Crystal; Case; Method; Remark; d(N_ads–Mo_surf), shortest [Å]; N–H bond length in the adsorbate [Å]; N–N bond length in the adsorbate [Å]
N2H4 adsorbed on the Mo(110) surface precovered with 10.7 × 10^14 O atoms/cm²; slab cell with a surface area of 1.12 nm²; rev-vdW-DF2; the layer has a lower arrangement that the search missed; 2.29; 1.03; 1.46